Computed values

crystal & case & functional & remark & result \\
\hline
gaseous MoEtCl3 & name: trichloro(ethyl)molybdenum & ωB97M-V//ωB97X-D3(BJ) & the singlet is spin-contaminated, so the true gap is probably about twice this & ΔE_elec(singlet − triplet) 0.35 eV \\
gaseous Cu(acac)2⁺ & triplet, cation of: bis(acetylacetonato)copper & B2GP-PLYP-D3(BJ)//ωB97X-D3(BJ) & the singlet is spin-contaminated, so the true gap is probably about twice this; a ground state's spin is unsure & ΔE_elec(singlet − triplet) 0.02 eV \\
gaseous Mo(NtBu)(OH)⁺ & triplet, cation of: (tert-butylimido)(hydroxo)molybdenum & ωB97M-V//ωB97X-D3(BJ) & the singlet is spin-contaminated, so the true gap is probably about twice this & ΔE_elec(singlet − triplet) 0.34 eV \\
gaseous CuO2⁻ & triplet, anion of: copper dioxide & ωB97M-V//ωB97X-D3(BJ) & the singlet is spin-contaminated, so the true gap is probably about twice this & ΔE_elec(singlet − triplet) 0.11 eV \\
gaseous MoCl4(NCMe)2 & name: bis(acetonitrile)tetrachloromolybdenum & PBE0-D3(BJ)//ωB97X-D3(BJ) & the singlet is spin-contaminated, so the true gap is probably about twice this & ΔE_elec(singlet − triplet) 0.31 eV \\
gaseous RuH2 & name: ruthenium dihydride & PBE0-D3(BJ)//ωB97X-D3(BJ) & the singlet is spin-contaminated, so the true gap is probably about twice this & ΔE_elec(singlet − triplet) 0.35 eV \\
gaseous IrBr4⁻ & triplet, anion of: iridium tetrabromide & ωB97M-V//ωB97X-D3(BJ) & the singlet is spin-contaminated, so the true gap is probably about twice this & ΔE_elec(singlet − triplet) 0.28 eV \\
gaseous Ru(acac)3⁺ & triplet, cation of: tris(acetylacetonato)ruthenium & ωB97M-V//ωB97X-D3(BJ) & the singlet is spin-contaminated, so the true gap is probably about twice this & ΔE_elec(singlet − triplet) 0.28 eV \\
gaseous RhFCl2 & name: dichlorofluororhodium & ωB97M-V//ωB97X-D3(BJ) & - & ΔE_elec(singlet − triplet) 0.17 eV; ΔEel(triplet → quintet) 0.53 eV \\
gaseous Rh(OMe) & name: methoxorhodium & B2GP-PLYP-D3(BJ)//ωB97X-D3(BJ) & the singlet is spin-contaminated, so the true gap may differ much & ΔE_elec(singlet − triplet) 0.26 eV \\
gaseous Ta(OMe)2⁻ & triplet, anion of: dimethoxotantalum & PBE0-D3(BJ)//ωB97X-D3(BJ) & the singlet is spin-contaminated, so the true gap is probably about twice this; a ground state's spin is unsure & ΔE_elec(singlet − triplet) 0.23 eV \\
gaseous BiF2⁻ & triplet, anion of: bismuth difluoride & ωB97M-V//ωB97X-D3(BJ) & a ground state's spin is unsure & ΔE_elec(singlet − triplet) -0.04 eV \\
gaseous ReO(NMe2) & name: (dimethylamido)oxorhenium & B2GP-PLYP-D3(BJ)//ωB97X-D3(BJ) & the singlet is spin-contaminated, so the true gap is probably about twice this & ΔE_elec(singlet − triplet) 0.26 eV \\
gaseous RhOCl2⁺ & triplet, cation of: dichlorooxorhodium & B2GP-PLYP-D3(BJ)//ωB97X-D3(BJ) & a ground state's spin is unsure & ΔE_elec(singlet − triplet) -0.49 eV \\
gaseous IrHF⁺ & triplet, cation of: fluorohydridoiridium & ωB97M-V//ωB97X-D3(BJ) & the singlet is spin-contaminated, so the true gap is probably about twice this & ΔE_elec(singlet − triplet) 0.30 eV \\
gaseous RhCp & name: (cyclopentadienyl)rhodium & ωB97M-V//ωB97X-D3(BJ) & the singlet is spin-contaminated, so the true gap is probably about twice this & ΔE_elec(singlet − triplet) 0.26 eV \\